DFT results

TiCuNi2 in R3m by PBEsol -> ρ_calc 7.993 g/cm3, mean nearest-neighbour (NN) spacing 2.496 Å, lattice parameter along the a axis 2.559 Å, cell parameter along the c axis 25.14 Å, Ni-site bond length averaged over the 12 nearest neighbours 2.531 Å
InGa2P3 in P3m1, -1% uniaxial strain along [0001] by PBE+D3 -> calculated minimum direct band gap 0.853 eV
Ba2TiMoO6 in P4/mmm by PBEsol -> DOS near E_F (about ±0.2 eV) 0.255 states/eV per atom
Ga6Al2TeSe7 in P3m1 by LDA (remark: doubtful: it includes the strain energy of another functional's geometry) -> E_form -0.56 eV/atom
BiSbBr6, atomically thin sheet by LDA -> VBM depth below vacuum 7.03 eV
NbZr3O8 in I4/mmm by LDA -> DOS near E_F (about ±0.4 eV) 0.332 states/eV per atom
rhombohedral BaTiO3 in R3m by GW (G0W0 from PBEsol) -> calculated energy band gap 4.31 eV [experimental value: BaTiO3 (P4mm): band gap 3.4 eV]
HfZrO4 in P-4m2, -1.5% biaxial strain in the (001) plane, other dimensions held by GW (G0W0 from LDA) -> calculated minimum direct band gap 6.273 eV